First-principles data

Formula	Symmetry	Case	Functional	Theoretical bandgap energy [eV]	lab value
Ba2Cu2PAs	P-6m2	+3% biaxial strain in the (10-10) plane	r²SCAN	0.0	-
monoclinic Ni<sub>4</sub>CaSrF<sub>12</sub>	C2/m, monoclinic	-1% isotropic strain within the (001) plane	r²SCAN	3.3	-
WNi5Al4	P4/mmm	-3% biaxial strain in the (001) plane	v2-sregTM	0.0	-
GaSb	I-4m2	-	HSE	0.0	GaSb (sphalerite, F-43m): band gap 0.72 eV
Pt3Ni2	P-1	no spin	GGA-PBEsol	0.0	-
FeGaIn	Pmmm	on the lattice of FeGaAl	LDA	0.0	-
stannite Cu2ZnSiTe4	I-42m	-	optB88-vdW	0.3	band gap 1.47 eV (tetragonal)
hexagonal CuPtSr<sub>2</sub>	P6<sub>3</sub>/mmc, hexagonal	+3% isotropic strain within the (0001) plane	r²SCAN	0.0	-
tetragonal Pt<sub>3</sub>BaB	P4mm, tetragonal	-	GGA-PBEsol	0.0	-
Sc8AsP5Se2	Immm	on the lattice of Sc8AsP5S2	HSE	0.0	-
Ta4IrCu3Al4	Amm2	at 10 GPa	GGA-PBEsol	0.0	-
tetragonal PdN<sub>2</sub>F<sub>14</sub>	I4/m, tetragonal	+4.5% isotropic strain within the (001) plane	LDA	2.3	-
rhombohedral TaS<sub>2</sub>	R3m, rhombohedral	at a pressure of 6 GPa	r²SCAN+rVV10	0.0	-
tetragonal Al<sub>5</sub>NiPtRu<sub>3</sub>	P4mm, tetragonal	+3% shear, axes [001] and [100]	HSE	0.0	-
MgSc2SiS6	R-3	-	evGW0@r²SCAN	3.0	-
monoclinic Sn<sub>2</sub>TiS<sub>4</sub>Se<sub>2</sub>	C2/m, monoclinic	-	HSE	0.8	-